Task: estimate the r2SCAN+D3(BJ) result for a freestanding sheet of monoclinic TaSnSSe₃ (Pm, #6) (number of layers: 2).
Answer: cleavage energy 0.36 J/m²

Task: estimate the r2SCAN+D3(BJ) result for a freestanding sheet of rhombohedral SbSeCl (R-3m, #166) (number of layers: 5).
Answer: cleavage energy 0.26 J/m²

Task: estimate the rVV10 result for a freestanding sheet of monoclinic ZrSnSe₄ (P2₁/m, #11) (number of layers: 2).
Answer: cleavage energy 0.40 J/m²

Q: What does r2SCAN+D3(BJ) give for a freestanding sheet of monoclinic HfNb₂Se₆ (C2/m, #12) (1-layer-thick film)?
A: The cleavage energy is 0.44 J/m².

Q: What does LDA give for a freestanding sheet of monoclinic Bi₂Sb₂STe₅ (Cm, #8) (number of layers: 2)?
A: The cleavage energy is 0.27 J/m².

Task: estimate the rVV10 result for a freestanding sheet of rhombohedral Ga₂SnI₆ (R3, #146) (number of layers: 2).
Answer: cleavage energy 0.26 J/m²

Q: What does r2SCAN+D3(BJ) give for a sheet of HfSeHBr (R3m) (1 layer)?
A: The cleavage energy is 0.38 J/m².

Q: What does HSE06+D3 give for a freestanding sheet of rhombohedral ZrS₂ (R-3m, #166) (number of layers: 2)?
A: The cleavage energy is 0.25 J/m².

Task: estimate the rVV10 result for a freestanding sheet of monoclinic VSnPtSe₆ (Cm, #8) (1-layer-thick film).
Answer: cleavage energy 0.47 J/m²

Task: estimate the PET-OMat-S+D3(BJ) (machine-learned potential) result for a sheet of HfZrTiS6 (Cm) (1 layer).
Answer: cleavage energy 0.43 J/m²

Q: What does rev-vdW-DF2 give for a sheet of Sn3O4 (P21/c) (1 layer)?
A: The cleavage energy is 0.31 J/m².

Q: What does rev-vdW-DF2 give for a freestanding sheet of monoclinic MgWO₄ (C2/c, #15) (number of layers: 2)?
A: The cleavage energy is 0.32 J/m².

Task: estimate the r2SCAN+rVV10 result for a freestanding sheet of monoclinic W₂SeTe₃ (Cm, #8) (1-layer-thick film).
Answer: cleavage energy 0.37 J/m²

Q: What does r2SCAN+D3(BJ) give for a freestanding sheet of rhombohedral Na₂HfI₆ (R-3, #148) (number of layers: 3)?
A: The cleavage energy is 0.19 J/m².

Task: estimate the r2SCAN+D3(BJ) result for a freestanding sheet of monoclinic ZrTiSe₂Te₂ (Pm, #6) (1-layer-thick film).
Answer: cleavage energy 0.37 J/m²

Q: What does rVV10 give for a freestanding sheet of monoclinic InBiS (C2/m, #12) (number of layers: 2)?
A: The cleavage energy is 0.43 J/m².